| Compound | Space group | Theory | Result |
|---|---|---|---|
| monoclinic Cu3Te2 | P2_1/m | r2SCAN | nearest-neighbour spacing d(Cu–Cu) 2.56 Å; shortest Cu–Te distance 2.60 Å |
| Ca5In3 | I4/mcm | r2SCAN | nearest-neighbour spacing d(In–In) 2.86 Å; shortest Ca–In distance 3.26 Å |
| Mg2Pd9Sn | I4mm | r2SCAN | shortest Mg–Pd distance 2.75 Å; nearest-neighbour spacing d(Pd–Pd) 2.76 Å; shortest Pd–Sn distance 2.78 Å |
| rhombohedral I6In2MnSn | R3 | r2SCAN+U+rVV10 | shortest Mn–I distance 2.88 Å; shortest Sn–I distance 3.11 Å; shortest In–I distance 3.47 Å |
| monoclinic AgAsPbTe3 | P2_1/m | r2SCAN+rVV10 | shortest As–Te distance 2.66 Å; shortest Ag–Te distance 2.80 Å; shortest Pb–Te distance 3.15 Å |
| monoclinic Fe4La5NiO15 | C2/m | r2SCAN+U | shortest Fe–O distance 1.92 Å; shortest Ni–O distance 1.97 Å; shortest La–O distance 2.37 Å |
| tetragonal Au4NiZn2 | I4/mmm | r2SCAN | shortest Au–Zn distance 2.71 Å; shortest Ni–Au distance 2.71 Å |
| trigonal BaIr2P2 | P3_221 | r2SCAN | shortest Ir–P distance 2.31 Å; shortest Ba–P distance 3.14 Å |
| Ca4MgB3N6 | Im-3m | r2SCAN | shortest B–N distance 1.34 Å; shortest Mg–N distance 2.21 Å; shortest Ca–N distance 2.55 Å |
| monoclinic Cs3PaPu2Se6 | C2/m | r2SCAN+rVV10 | shortest Pa–Se distance 2.90 Å; shortest Pu–Se distance 2.98 Å; shortest Cs–Se distance 3.57 Å |
| KCe2S4 | Fd-3m | r2SCAN+rVV10 | shortest Ce–S distance 2.79 Å; shortest K–S distance 2.99 Å |
| orthorhombic GdPdRh2Tl3Y2 | Amm2 | r2SCAN | shortest Pd–Tl distance 2.80 Å; shortest Rh–Tl distance 2.86 Å; shortest Gd–Rh distance 2.98 Å; shortest Y–Rh distance 3.04 Å |